DFT results

r2SCAN-D4/SMD//B3LYP-D4 predicts that Si–Ge bond cleavage in Si(OH)₃-GeH₃ (a cluster model of SiGe) by F⁻ in aqueous solution (1 M etchant, 3 more waters treated explicitly, associative channel) (remark: this method missed its lab check) has a Gibbs energy of the product complex relative to the separated reactants (25 °C) of -70.1 kJ/mol.